Simulation summary

## Ga3TeSeS [Cm]
LDA results
hole mass (harmonic mean over directions): 0.252 m_e

## Cs2IrCl4Br2(100) surface [I4/mmm, tetragonal], 11.1 Å film
HSE06 results
magnetic moment: 0.11 μB/atom

## Pb3Sn2SeTe4 [Imm2]
HISS results
calculated band gap: 0.67 eV

## UBN(100) surface [Cmcm, orthorhombic], 5.3 Å film
PET-MAD-S 1.6 (machine-learned potential) results
surface energy: 2.48 J/m2